* near-interface V_O–H defect in the m-HfO₂(001)/a-SiO₂ stack, 0.2 Å from interface 1 in m-HfO₂: r²SCAN (remark: one site in one model; the passivant doesn't stay bonded at the defect; the defect moves or rebonds away from this site; includes a wider rearrangement of the stack; its depth differs with its charge; the same calculation in HSE06 missed its lab check) E_t − E_V (+3/+1, m-HfO₂) 2.71 eV